Within r²SCAN, U2Si [Cmcm] (no spin) is found to have a calculated density of 14.44 g/cm3, a cohesive energy of 5.42 eV per atom and an electronic DOS g(E_F) of 1.942 per eV per atom.
Within r²SCAN, Rh2ZrIn [Fm-3m] is found to have a calculated density of 10.10 g/cm3, an E_hull (compound itself excluded from the hull) of -109 meV per atom, a cohesive energy of 5.57 eV per atom and an electronic DOS g(E_F) of 0.72 per eV per atom.